Calculated properties

ZrAl3 (Pmmn) by DFT-r2SCAN -> σ_abs/V for a small spherical nanoparticle in water at λ = 400–700 nm 8.9 μm²/μm³, σ_abs/V for a small spherical nanoparticle in water at λ = 700–1350 nm 3.9 μm²/μm³